Calculated properties

formula & case & theory & remark & equilibrium charge state at EF = E_VBM of Si [e] & q(EF = EC), Si [e] \\
\hline
near-interface H interstitial in SiO2/Si(110) & 0.3 Å into the Si from interface 1, bonded to 1 Si at charge +1, bonded to 1 Si at charge -1 & TASK & one site in one model; shallow levels aren't counted & 1 & -1 \\